First-principles data

AgTlTe [Pnma], +0.8% biaxial strain in the (001) plane by PBEsol -> elastic strain energy 0.289 meV atom⁻¹, average in-plane stress (tensile positive) 0.211 GPa
NbTaBa3O8 [R3m, rhombohedral] by r2SCAN (remark: doubtful: two programs disagree under PBEsol) -> ne − no 0.031
Si2CGe [Pmn21], +2.4% uniaxial strain along [010] by BEEF-vdW -> electronic density of states near the Fermi level (within about 0.2 eV) 0.183 states/eV per atom
Zn3PdNi2 [P4/mmm, tetragonal] by optPBE-vdW -> electronic density of states near the Fermi level (within about 0.2 eV) 0.449 states/eV per atom
SbCoF6 [R-3, rhombohedral] by PET-OMat-S (machine-learned potential) -> bulk modulus B0 15 GPa
β1-AlCu3, biaxial ε∥ = +1%, (111) plane by r2SCAN -> lowest zone-center optical phonon frequency (negative if imaginary) 154.5 1/cm
Co3AlGe2 [P6/mmm, hexagonal] by PBEsol -> aggregate shear-wave velocity VS 3.630 km s⁻¹, Debye temperature (elastic) 506.6 K
ordered PbSe0.5Te0.5 [Pmmn, orthorhombic] by LDA -> enthalpy of formation -0.49 eV per atom